Computed values

[r²SCAN] PdLaGeP (No. 129): energy of formation = -1.08 eV per atom
[GGA-PBEsol] MoVTi₆C₆N₂ (No. 6): energy of formation = -1.05 eV per atom
[BLYP] Hg3SSe2 (Cmc21): energy of formation = -0.30 eV per atom
[SevenNet-l3i5 (machine-learned potential)] Cd₃S₂Te (No. 44): energy of formation = -0.57 eV per atom